Relaxed structures from a DFT study of these cases:
- (2,4-dimethylpentadienyl)(ethylcyclopentadienyl)ruthenium adsorbed on a full inhibitor layer of acetylacetone (enol) (bound by Hacac → C5H7O2* + ½ H2; 2.7 per nm²) on bare Cu(111)
- the reaction Ru(EtCp)(dmpd) → C14H19Ru* + H* (by C-H scission; Ru(EtCp)(dmpd) = (2,4-dimethylpentadienyl)(ethylcyclopentadienyl)ruthenium) at a full inhibitor layer of acetylacetone (enol) (bound by Hacac → C5H7O2* + ½ H2; 2.7 per nm²) on bare Cu(111)
- (2,4-dimethylpentadienyl)(ethylcyclopentadienyl)ruthenium adsorbed on a full inhibitor layer of acetylacetone (enol) (bound by Hacac → C5H7O2* + ½ H2; 2.7 per nm²), less one molecule per cell, on bare Cu(111)
- the reaction Ru(EtCp)(dmpd) → C14H19Ru* + H* (by C-H scission; Ru(EtCp)(dmpd) = (2,4-dimethylpentadienyl)(ethylcyclopentadienyl)ruthenium) at a full inhibitor layer of acetylacetone (enol) (bound by Hacac → C5H7O2* + ½ H2; 2.7 per nm²), less one molecule per cell, on bare Cu(111)

They can include metastable forms and reference structures, such as a clean host or a free molecule. Learned potentials proposed many of the starting structures, and made any amorphous part.

A slab (C34Cu108H48O8Ru), relaxed in r2SCAN+rVV10 with the first 54 atoms held:
199
Lattice="13.0813 0 0 -6.5407 11.3288 0 0 0 30" pbc="T T F"
Cu 2.907 0 6
Cu 7.267 0 6
Cu 11.628 0 6
Cu 0.727 1.259 6
Cu 5.087 1.259 6
Cu 9.448 1.259 6
Cu -1.454 2.518 6
Cu 2.907 2.518 6
Cu 7.267 2.518 6
Cu 0.727 3.776 6
Cu 5.087 3.776 6
Cu 9.448 3.776 6
Cu -1.454 5.035 6
Cu 2.907 5.035 6
Cu 7.267 5.035 6
Cu -3.634 6.294 6
Cu 0.727 6.294 6
Cu 5.087 6.294 6
Cu -1.454 7.553 6
Cu 2.907 7.553 6
Cu 7.267 7.553 6
Cu -3.634 8.811 6
Cu 0.727 8.811 6
Cu 5.087 8.811 6
Cu -5.814 10.07 6
Cu -1.453 10.07 6
Cu 2.907 10.07 6
Cu 1.454 0 8.056
Cu 5.814 0 8.056
Cu 10.174 0 8.056
Cu -0.727 1.259 8.056
Cu 3.634 1.259 8.056
Cu 7.994 1.259 8.056
Cu 1.454 2.518 8.056
Cu 5.814 2.518 8.056
Cu 10.174 2.518 8.056
Cu -0.727 3.776 8.056
Cu 3.634 3.776 8.056
Cu 7.994 3.776 8.056
Cu -2.907 5.035 8.056
Cu 1.454 5.035 8.056
Cu 5.814 5.035 8.056
Cu -0.727 6.294 8.056
Cu 3.634 6.294 8.056
Cu 7.994 6.294 8.056
Cu -2.907 7.553 8.056
Cu 1.454 7.553 8.056
Cu 5.814 7.553 8.056
Cu -5.087 8.811 8.056
Cu -0.727 8.811 8.056
Cu 3.634 8.811 8.056
Cu -2.907 10.07 8.056
Cu 1.454 10.07 8.056
Cu 5.814 10.07 8.056
Cu 8.72 0.002 10.108
Cu 2.173 1.251 10.064
Cu 6.536 1.254 10.103
Cu 10.89 1.26 10.112
Cu -0.025 2.507 10.107
Cu 4.355 2.499 10.074
Cu 8.71 2.507 10.131
Cu 2.162 3.767 10.133
Cu 6.532 3.761 10.086
Cu 10.892 3.759 10.126
Cu 0.002 5.023 10.148
Cu 4.332 5.019 10.101
Cu 8.715 5.022 10.094
Cu -2.182 6.292 10.107
Cu 2.168 6.269 10.121
Cu 6.547 6.29 10.113
Cu 0.004 7.523 10.112
Cu 4.364 7.535 10.063
Cu 8.705 7.546 10.149
Cu -2.193 8.791 10.117
Cu 2.169 8.794 10.069
Cu 6.554 8.803 10.146
Cu -4.379 10.042 10.138
Cu -0.01 10.052 10.068
Cu 4.347 10.055 10.064
Cu -2.192 11.313 10.067
Cu 6.543 11.298 10.091
Cu 2.92 0.014 12.08
Cu 0.76 1.206 12.065
Cu 5.061 1.237 12.131
Cu 2.918 2.472 12.119
Cu 5.035 3.746 12.097
Cu 9.441 3.752 12.113
Cu -1.426 5.046 12.114
Cu 7.194 5.042 12.101
Cu 5.051 6.277 12.095
Cu 9.424 6.308 12.117
Cu -1.438 7.599 12.147
Cu 2.934 7.574 12.07
Cu 5.045 8.795 12.082
Cu 0.758 8.851 12.082
Cu 2.899 10.037 12.124
Cu -1.442 10.106 12.086
Cu 0.701 11.301 12.136
Cu 5.081 11.256 12.063
Cu 9.398 1.166 12.182
Cu 7.18 2.437 12.162
Cu 11.639 2.434 12.178
Cu 0.752 3.707 12.176
Cu 2.935 4.999 12.223
Cu 0.761 6.299 12.202
Cu 7.238 7.519 12.232
Cu -3.61 8.795 12.191
Cu 7.243 10.099 12.27
O 7.89 3.757 13.63
O -2.794 5.097 13.71
O 10.303 1.914 13.863
O -0.327 3.174 13.9
O 1.892 5.582 13.948
O -0.22 7.372 13.86
O -3.487 8.965 14.22
O 7.002 7.627 14.27
C -5.629 9.961 14.542
C 6.647 8.782 14.642
C -4.202 9.931 14.608
H 4.531 8.436 14.703
C 7.926 3.883 14.915
C 0.317 7.853 14.916
H -0.09 9.921 14.857
H -6.087 10.864 14.934
H -2.508 11.221 14.9
C 10.649 1.485 15.014
C -0.22 2.631 15.049
C 10.156 4.975 14.981
H 4.333 6.048 15.012
C 2.218 6.241 14.992
H 1.885 2.906 15.142
H 2.893 11.074 15.067
H 2.461 0.689 15.158
H 5.854 3.937 15.305
H -0.853 5.29 15.322
C 5.305 8.92 15.307
C -3.52 11.093 15.286
H 6.546 2.33 15.367
C 1.474 7.315 15.501
H -1.415 8.955 15.473
C -0.329 9.066 15.507
H 5.034 9.96 15.479
C 11.873 1.809 15.616
C 6.729 3.373 15.647
C 9.007 4.444 15.586
C 9.663 0.6 15.715
C 3.486 5.822 15.673
H 8.727 1.151 15.845
C 1.028 2.941 15.821
H 3.48 4.74 15.82
C -1.801 5.471 15.827
H -1.913 6.555 15.934
H 0.964 3.97 16.191
H 8.668 7.232 16.3
H 5.368 8.395 16.266
H 1.845 7.797 16.396
H -3.464 10.874 16.36
H 0.019 9.278 16.518
H 12.063 1.413 16.606
H 3.633 6.328 16.625
H 7.085 6.376 16.634
H 10.019 0.252 16.684
H 1.176 2.271 16.668
H 6.823 3.472 16.727
H 8.968 4.462 16.668
H -1.812 5.024 16.821
H -3.412 8.64 16.813
C -4.012 7.792 17.133
H 6.854 10.554 17.308
C 6.682 6.492 17.631
H 5.598 6.417 17.664
C -3.55 7.176 18.333
C 6.911 10.145 18.305
H -1.419 7.023 18.529
H 4.904 9.207 18.588
Ru 7.631 8.125 18.706
H -2.048 8.652 18.734
C 7.335 5.986 18.794
C -2.246 7.602 18.954
C 5.878 9.444 18.991
H -4.098 10.687 18.984
C 8.714 6.255 19.053
C -5.043 10.205 19.192
H 6.528 4.192 19.655
C 6.549 5.268 19.86
H 5.515 5.616 19.868
H 9.104 5.902 20.004
H -2.238 7.463 20.037
C 6.352 9.084 20.285
C -5.385 9.552 20.42
H 6.974 5.414 20.854
H 5.789 8.543 21.03
H -3.472 9.549 21.321
C -4.517 9.48 21.637
H 8.543 7.335 21.884
H -4.704 10.368 22.254
C -4.724 8.23 22.481
H 7.336 8.17 22.86
H -4.051 8.221 23.34

A slab (C34Cu108H48O8Ru), relaxed in r2SCAN+rVV10 with the first 54 atoms held:
199
Lattice="13.0813 0 0 -6.5407 11.3288 0 0 0 30" pbc="T T F"
Cu 2.907 0 6
Cu 7.267 0 6
Cu 11.628 0 6
Cu 0.727 1.259 6
Cu 5.087 1.259 6
Cu 9.448 1.259 6
Cu -1.454 2.518 6
Cu 2.907 2.518 6
Cu 7.267 2.518 6
Cu 0.727 3.776 6
Cu 5.087 3.776 6
Cu 9.448 3.776 6
Cu -1.454 5.035 6
Cu 2.907 5.035 6
Cu 7.267 5.035 6
Cu -3.634 6.294 6
Cu 0.727 6.294 6
Cu 5.087 6.294 6
Cu -1.454 7.553 6
Cu 2.907 7.553 6
Cu 7.267 7.553 6
Cu -3.634 8.811 6
Cu 0.727 8.811 6
Cu 5.087 8.811 6
Cu -5.814 10.07 6
Cu -1.453 10.07 6
Cu 2.907 10.07 6
Cu 1.454 0 8.056
Cu 5.814 0 8.056
Cu 10.174 0 8.056
Cu -0.727 1.259 8.056
Cu 3.634 1.259 8.056
Cu 7.994 1.259 8.056
Cu 1.454 2.518 8.056
Cu 5.814 2.518 8.056
Cu 10.174 2.518 8.056
Cu -0.727 3.776 8.056
Cu 3.634 3.776 8.056
Cu 7.994 3.776 8.056
Cu -2.907 5.035 8.056
Cu 1.454 5.035 8.056
Cu 5.814 5.035 8.056
Cu -0.727 6.294 8.056
Cu 3.634 6.294 8.056
Cu 7.994 6.294 8.056
Cu -2.907 7.553 8.056
Cu 1.454 7.553 8.056
Cu 5.814 7.553 8.056
Cu -5.087 8.811 8.056
Cu -0.727 8.811 8.056
Cu 3.634 8.811 8.056
Cu -2.907 10.07 8.056
Cu 1.454 10.07 8.056
Cu 5.814 10.07 8.056
Cu 8.719 0.001 10.107
Cu 2.173 1.25 10.064
Cu 6.536 1.253 10.103
Cu 10.89 1.258 10.112
Cu -0.026 2.505 10.107
Cu 4.355 2.498 10.074
Cu 8.709 2.506 10.131
Cu 2.161 3.766 10.133
Cu 6.532 3.76 10.086
Cu 10.891 3.757 10.126
Cu 0.001 5.021 10.148
Cu 4.33 5.018 10.102
Cu 8.715 5.021 10.093
Cu -2.181 6.291 10.108
Cu 2.167 6.268 10.122
Cu 6.546 6.289 10.113
Cu 0.003 7.521 10.112
Cu 4.363 7.534 10.063
Cu 8.704 7.544 10.149
Cu -2.193 8.788 10.118
Cu 2.169 8.792 10.067
Cu 6.553 8.802 10.145
Cu -4.379 10.041 10.137
Cu -0.011 10.052 10.067
Cu 4.347 10.053 10.064
Cu -2.192 11.311 10.067
Cu 6.542 11.297 10.091
Cu 2.92 0.012 12.08
Cu 0.759 1.205 12.065
Cu 5.06 1.235 12.13
Cu 2.918 2.471 12.118
Cu 5.035 3.744 12.096
Cu 9.44 3.753 12.114
Cu -1.428 5.042 12.113
Cu 7.194 5.041 12.1
Cu 5.05 6.276 12.095
Cu 9.424 6.306 12.117
Cu 2.932 7.573 12.071
Cu 5.045 8.793 12.083
Cu 0.759 8.852 12.076
Cu 2.899 10.036 12.124
Cu -1.442 10.103 12.087
Cu 0.7 11.299 12.136
Cu 5.081 11.254 12.062
Cu 9.397 1.165 12.181
Cu 7.179 2.435 12.161
Cu 11.637 2.432 12.178
Cu 0.752 3.705 12.175
Cu 2.934 4.998 12.224
Cu 0.76 6.298 12.203
Cu 7.237 7.517 12.232
Cu -1.434 7.598 12.153
Cu -3.609 8.793 12.191
Cu 7.243 10.098 12.269
O 7.889 3.757 13.628
O -2.791 5.094 13.717
O 10.304 1.916 13.862
O -0.32 3.169 13.898
O 1.891 5.57 13.949
O -0.244 7.331 13.868
O -3.493 8.956 14.219
O 6.992 7.631 14.269
C -5.631 9.963 14.54
C 6.639 8.788 14.636
C -4.204 9.925 14.607
H 4.529 8.404 14.728
H -0.097 9.9 14.846
C 7.92 3.886 14.913
C 0.299 7.83 14.913
H -6.085 10.869 14.93
H -2.496 11.193 14.916
C 10.649 1.491 15.015
C -0.213 2.624 15.046
C 10.156 4.966 14.986
H 4.33 6.027 14.989
C 2.217 6.237 14.989
H 2.481 0.688 15.13
H 1.892 2.902 15.135
H 2.849 11.111 15.069
H 5.844 3.945 15.287
H -0.853 5.272 15.333
C 5.296 8.937 15.297
C -3.517 11.085 15.284
H 6.535 2.338 15.366
H -1.434 8.941 15.448
H 5.006 9.981 15.407
C 1.465 7.307 15.495
C -0.348 9.046 15.494
C 11.877 1.808 15.615
C 6.716 3.383 15.64
C 9 4.442 15.587
C 9.657 0.62 15.723
C 3.489 5.832 15.668
C 1.037 2.929 15.817
C -1.801 5.446 15.841
H 8.74 1.195 15.885
H 3.478 4.756 15.854
H -1.909 6.528 15.967
H 0.974 3.954 16.197
H 8.686 7.247 16.295
H 5.374 8.474 16.287
H 1.838 7.801 16.383
H -3.488 10.884 16.362
H -0.009 9.259 16.508
H 12.065 1.413 16.605
H 3.653 6.369 16.601
H 7.089 6.407 16.617
H 10.024 0.248 16.679
H 1.188 2.251 16.657
H 6.804 3.489 16.72
H 8.957 4.46 16.669
H -1.813 4.981 16.827
H -3.383 8.641 16.823
C -3.992 7.798 17.134
H 6.794 10.545 17.315
H 5.601 6.468 17.644
C 6.686 6.525 17.614
C -3.541 7.165 18.331
C 6.897 10.145 18.312
H -1.413 6.981 18.53
Ru 7.651 8.137 18.703
H -2.021 8.617 18.744
H 4.913 9.193 18.694
C 7.327 6 18.775
H -4.089 10.711 18.898
C 8.709 6.248 19.038
C -2.234 7.568 18.958
C 5.901 9.444 19.052
C -5.023 10.228 19.152
H 6.482 4.213 19.614
C 6.528 5.286 19.832
H 5.502 5.656 19.846
H 9.091 5.884 19.989
H -2.229 7.423 20.04
C 6.431 9.11 20.329
C -5.307 9.593 20.402
H 6.957 5.411 20.828
H 5.907 8.571 21.104
H -3.355 9.606 21.214
C -4.384 9.538 21.578
H 8.681 7.396 21.85
H -4.546 10.434 22.192
C -4.548 8.298 22.447
H 7.535 8.247 22.884
H -3.828 8.296 23.266

A slab (C20Cu108H28O8), relaxed in r2SCAN+rVV10 with the first 54 atoms held:
164
Lattice="13.0813 0 0 -6.5407 11.3288 0 0 0 25" pbc="T T F"
Cu 2.907 0 6
Cu 7.267 0 6
Cu 11.628 0 6
Cu 0.727 1.259 6
Cu 5.087 1.259 6
Cu 9.448 1.259 6
Cu -1.454 2.518 6
Cu 2.907 2.518 6
Cu 7.267 2.518 6
Cu 0.727 3.776 6
Cu 5.087 3.776 6
Cu 9.448 3.776 6
Cu -1.454 5.035 6
Cu 2.907 5.035 6
Cu 7.267 5.035 6
Cu -3.634 6.294 6
Cu 0.727 6.294 6
Cu 5.087 6.294 6
Cu -1.454 7.553 6
Cu 2.907 7.553 6
Cu 7.267 7.553 6
Cu -3.634 8.811 6
Cu 0.727 8.811 6
Cu 5.087 8.811 6
Cu -5.814 10.07 6
Cu -1.453 10.07 6
Cu 2.907 10.07 6
Cu 1.454 0 8.056
Cu 5.814 0 8.056
Cu 10.174 0 8.056
Cu -0.727 1.259 8.056
Cu 3.634 1.259 8.056
Cu 7.994 1.259 8.056
Cu 1.454 2.518 8.056
Cu 5.814 2.518 8.056
Cu 10.174 2.518 8.056
Cu -0.727 3.776 8.056
Cu 3.634 3.776 8.056
Cu 7.994 3.776 8.056
Cu -2.907 5.035 8.056
Cu 1.454 5.035 8.056
Cu 5.814 5.035 8.056
Cu -0.727 6.294 8.056
Cu 3.634 6.294 8.056
Cu 7.994 6.294 8.056
Cu -2.907 7.553 8.056
Cu 1.454 7.553 8.056
Cu 5.814 7.553 8.056
Cu -5.087 8.811 8.056
Cu -0.727 8.811 8.056
Cu 3.634 8.811 8.056
Cu -2.907 10.07 8.056
Cu 1.454 10.07 8.056
Cu 5.814 10.07 8.056
Cu 6.541 1.245 10.079
Cu 10.898 1.244 10.097
Cu 2.167 1.256 10.11
Cu -0.007 2.512 10.119
Cu 4.352 2.496 10.085
Cu 8.72 2.521 10.105
Cu 6.537 3.771 10.113
Cu 10.88 3.761 10.103
Cu 0.012 5.004 10.099
Cu 4.343 5.006 10.096
Cu 8.713 5.032 10.128
Cu -2.189 6.298 10.099
Cu 2.188 6.278 10.113
Cu 6.534 6.288 10.133
Cu -0.027 7.547 10.101
Cu 4.342 7.536 10.08
Cu 8.711 7.525 10.147
Cu -2.188 8.797 10.115
Cu 2.177 8.786 10.101
Cu 6.547 8.778 10.113
Cu -4.371 10.053 10.074
Cu 0.003 10.058 10.082
Cu 4.348 10.078 10.094
Cu -2.181 11.311 10.068
Cu 2.167 11.318 10.077
Cu 6.527 11.31 10.111
Cu 2.167 3.759 10.157
Cu 0.777 1.226 12.124
Cu 5.118 1.196 12.107
Cu 9.395 1.224 12.107
Cu 7.25 2.463 12.135
Cu 11.569 2.517 12.108
Cu 5.125 3.718 12.105
Cu -1.426 5.016 12.051
Cu 0.7 6.309 12.085
Cu 5.046 6.29 12.078
Cu -3.596 8.835 12.109
Cu 0.718 8.826 12.132
Cu 5.046 8.823 12.063
Cu -1.429 10.08 12.115
Cu 2.869 10.076 12.134
Cu 7.253 10.074 12.11
Cu -3.596 11.31 12.087
Cu 0.721 11.307 12.145
Cu 2.915 2.418 12.16
Cu 9.4 3.706 12.186
Cu 2.835 5.032 12.152
Cu 7.225 4.976 12.165
Cu -3.599 6.275 12.154
Cu 7.228 7.505 12.225
Cu -1.426 7.565 12.2
Cu 2.851 7.619 12.182
Cu 5.027 11.271 12.164
Cu 0.685 3.75 12.252
O 12.395 1.148 13.669
O 3.689 3.657 13.664
O 3.667 6.369 13.728
O -5.012 8.878 13.704
O 9.656 4.941 13.835
O 6.981 6.314 13.994
O -2.172 7.427 14.08
O 0.616 3.685 14.307
H 10.636 2.641 14.8
H 5.989 10.135 14.81
C -0.447 0.923 14.925
C 3.892 3.742 14.932
C 10.261 4.71 14.944
C 3.866 6.221 14.986
C -4.724 8.745 14.956
H -3.034 10.009 15.018
C -1.635 6.891 15.096
H 0.368 7.552 15.059
H 4.866 1.884 15.19
C 7.426 6.444 15.173
H 4.508 10.905 15.331
C 0.571 3.164 15.442
H -4.537 10.808 15.447
C 5.597 10.94 15.443
H 3.141 1.84 15.502
H 9.06 3.024 15.455
C 10.11 3.32 15.481
H 7.039 4.376 15.537
H 4.906 7.995 15.469
H 3.16 8.147 15.539
C 3.981 4.966 15.595
C -2.014 5.636 15.606
C -3.971 9.88 15.572
C 4.044 2.443 15.652
C -0.495 7.633 15.735
C 8.026 7.614 15.688
C 0.173 1.833 15.758
C 3.992 7.48 15.782
H -0.732 8.696 15.807
C 7.286 5.272 16.105
H 1.151 5.04 16.307
H 10.518 3.204 16.484
H -1.538 5.305 16.519
H 5.87 10.762 16.482
C 0.953 4.021 16.63
H -3.756 9.717 16.628
H 4.235 2.569 16.718
H 4.137 4.943 16.665
H 8.201 5.123 16.68
H -0.22 7.234 16.711
H 8.346 7.582 16.722
H 0.262 1.547 16.8
H 6.479 5.469 16.814
H 4.031 7.301 16.856
H 1.847 3.619 17.114
H 0.156 4.009 17.378

A slab (C34Cu108H48O8Ru), relaxed in r2SCAN+rVV10 with the first 54 atoms held:
199
Lattice="13.0813 0 0 -6.5407 11.3288 0 0 0 30" pbc="T T F"
Cu 2.907 0 6
Cu 7.267 0 6
Cu 11.628 0 6
Cu 0.727 1.259 6
Cu 5.087 1.259 6
Cu 9.448 1.259 6
Cu -1.454 2.518 6
Cu 2.907 2.518 6
Cu 7.267 2.518 6
Cu 0.727 3.776 6
Cu 5.087 3.776 6
Cu 9.448 3.776 6
Cu -1.454 5.035 6
Cu 2.907 5.035 6
Cu 7.267 5.035 6
Cu -3.634 6.294 6
Cu 0.727 6.294 6
Cu 5.087 6.294 6
Cu -1.454 7.553 6
Cu 2.907 7.553 6
Cu 7.267 7.553 6
Cu -3.634 8.811 6
Cu 0.727 8.811 6
Cu 5.087 8.811 6
Cu -5.814 10.07 6
Cu -1.453 10.07 6
Cu 2.907 10.07 6
Cu 1.454 0 8.056
Cu 5.814 0 8.056
Cu 10.174 0 8.056
Cu -0.727 1.259 8.056
Cu 3.634 1.259 8.056
Cu 7.994 1.259 8.056
Cu 1.454 2.518 8.056
Cu 5.814 2.518 8.056
Cu 10.174 2.518 8.056
Cu -0.727 3.776 8.056
Cu 3.634 3.776 8.056
Cu 7.994 3.776 8.056
Cu -2.907 5.035 8.056
Cu 1.454 5.035 8.056
Cu 5.814 5.035 8.056
Cu -0.727 6.294 8.056
Cu 3.634 6.294 8.056
Cu 7.994 6.294 8.056
Cu -2.907 7.553 8.056
Cu 1.454 7.553 8.056
Cu 5.814 7.553 8.056
Cu -5.087 8.811 8.056
Cu -0.727 8.811 8.056
Cu 3.634 8.811 8.056
Cu -2.907 10.07 8.056
Cu 1.454 10.07 8.056
Cu 5.814 10.07 8.056
Cu 6.55 1.223 10.126
Cu 10.873 1.234 10.108
Cu 2.159 1.26 10.107
Cu -0.017 2.514 10.118
Cu 4.351 2.498 10.079
Cu 8.717 2.507 10.123
Cu 2.162 3.758 10.15
Cu 6.545 3.753 10.121
Cu 10.888 3.767 10.108
Cu 0.009 5.01 10.121
Cu 4.351 5.003 10.089
Cu 8.716 5.019 10.111
Cu -2.171 6.288 10.079
Cu 2.186 6.279 10.119
Cu 6.537 6.276 10.132
Cu 4.353 7.531 10.069
Cu 8.707 7.531 10.108
Cu 0 7.56 10.074
Cu -2.178 8.817 10.096
Cu 2.167 8.797 10.104
Cu 6.548 8.777 10.106
Cu -4.375 10.064 10.06
Cu 0.005 10.089 10.085
Cu 4.343 10.076 10.093
Cu -2.175 11.314 10.079
Cu 2.137 11.314 10.121
Cu 6.517 11.313 10.108
Cu 0.754 1.22 12.126
Cu 5.115 1.21 12.102
Cu 2.909 2.409 12.149
Cu 11.558 2.476 12.1
Cu 5.135 3.721 12.092
Cu -1.45 4.968 12.081
Cu 2.849 5.044 12.139
Cu -3.619 6.304 12.079
Cu 0.777 6.345 12.083
Cu 5.057 6.283 12.078
Cu -1.482 7.633 12.083
Cu 2.882 7.634 12.148
Cu -3.594 8.828 12.078
Cu 5.061 8.816 12.054
Cu 0.729 8.912 12.128
Cu -5.822 10.084 12.086
Cu 2.885 10.081 12.121
Cu -3.601 11.311 12.073
Cu 9.351 1.201 12.155
Cu 7.249 2.435 12.181
Cu 9.398 3.699 12.186
Cu 7.25 4.957 12.172
Cu 7.235 7.487 12.199
Cu -1.428 10.102 12.166
Cu 5.026 11.264 12.169
Cu 0.698 3.708 12.252
Cu 7.217 0.02 13.011
H -0.165 9.813 13.247
O -0.678 6.397 13.505
O 3.637 3.693 13.602
O -5.09 8.908 13.64
O 12.351 1.02 13.738
O 10.089 5.008 13.756
O 3.872 6.396 13.781
O 7.156 6.279 13.993
O 0.608 3.563 14.36
H 6.072 9.968 14.655
C 7.808 0.524 14.823
C -0.604 6.327 14.799
C -4.636 8.793 14.844
H -3.037 10.166 14.787
C -0.357 0.739 14.944
H 10.876 2.71 14.895
C 3.908 3.701 14.862
C -2.478 4.769 14.904
H 1.483 6.407 14.882
H 3.063 10.554 14.878
H 4.575 1.695 14.956
C 4.13 6.167 15.013
C 7.681 6.444 15.134
H 0.71 7.967 15.161
H 9.256 3.17 15.348
H -4.555 10.873 15.29
C 0.638 6.895 15.38
C -3.933 9.98 15.394
C 5.872 10.694 15.448
C 2.477 11.318 15.372
H 2.919 1.924 15.458
C 3.918 2.369 15.521
C 0.647 2.99 15.475
C 10.301 3.439 15.484
C -1.536 5.61 15.528
H 5.29 7.862 15.51
H 7.411 4.375 15.596
C 4.17 4.877 15.563
C 8.316 7.625 15.577
H 6.462 2.074 15.708
H 3.559 8.082 15.73
H 4.812 10.618 15.681
C 7.352 1.471 15.803
C 0.281 1.648 15.768
C 4.378 7.37 15.865
H -1.37 9.627 15.978
C 7.568 5.319 16.116
H 6.443 10.439 16.341
H 1.627 4.684 16.377
H -3.647 9.837 16.432
H 10.605 3.34 16.524
H 0.706 6.736 16.453
C 9.339 0.645 16.612
H 4.236 2.417 16.561
H 4.373 4.788 16.623
H -1.327 5.441 16.576
H -4.336 7.612 16.571
C 1.119 3.776 16.681
H 0.481 1.316 16.78
H 8.446 5.268 16.759
H 6.701 5.501 16.757
C -0.701 9.519 16.824
C 8.282 1.569 16.901
H 4.485 7.13 16.923
H 4.08 0.244 17.014
H -0.424 8.495 17.022
Ru 1 10.874 16.966
H 10.226 0.501 17.215
H 1.784 3.173 17.302
H 0.256 4.036 17.3
H 6.275 3.325 17.707
H 1.277 8.212 17.692
H 8.813 3.435 17.763
H 2.914 8.97 17.835
C 1.837 9.114 17.888
C -0.901 10.416 17.915
C -2.11 11.303 18.006
C 8.265 2.531 18.05
C 6.877 2.934 18.529
H -2.927 10.772 18.51
H 4.625 0.89 18.567
H 6.35 2.077 18.946
H 8.831 2.094 18.878
C 1.418 10.037 18.896
C 0.089 10.551 18.932
H 6.938 3.709 19.296
H 3.4 10.657 19.444
H -0.101 11.312 19.686
C 2.408 10.581 19.891
H 8.659 0.234 20.27
H 2.489 9.901 20.746
